Calculated properties

Calculations on tetragonal AlCo2Nb in P4/mmm with DFT-PBEsol (remark: doubtful) yield an arithmetic mean of the Voigt and Reuss shear moduli of 60.50 GPa, a Young's modulus (Voigt–Reuss–Hill average) of 163.6 GPa, a C33 of 186.3 GPa, a polycrystalline Poisson's ratio ν (Hill average) of 0.352, a polycrystalline longitudinal sound velocity of 5.866 km s⁻¹ and an isotropic aggregate VS of 2.800 km s⁻¹.